First-principles data

crystal & case & method & remark & (+7/+6) charge-transition level measured from the valence-band top of bixbyite In2O3 [eV] \\
\hline
C-for-O substitution with H introduced near the bixbyite In2O3(001)/amorphous Al2O3 heterointerface & within non-crystalline Al2O3, 0.4 Å from interface no. 1 & r2SCAN meta-GGA & one site in one model; a metastable level in HSE06; the passivant doesn't stay bonded at the defect; a nearby site is lower; a lower state of another sort isn't counted; includes a wider rearrangement of the stack; an unsure charge correction; its depth differs with its charge; the same calculation in HSE06 missed its lab check & 1.18 \\